## gaseous Ga(SiH3)Cl2
PBE0-D3(BJ) results
d_Ga-Si (central atom-ligand bond): 2.382 angstrom
d_Ga-Cl (central atom-ligand bond): 2.135 angstrom
intrinsic atomic orbital partial charge on the central gallium: 0.61 e
Q_Bader of the central Ga: 1.05 e